Calculated properties

r2SCAN+rVV10 gives Mg2Sn2AsP3 (C2) (elements: As and Sn) a minimum As/Sn site-exchange energy of 2.37 eV.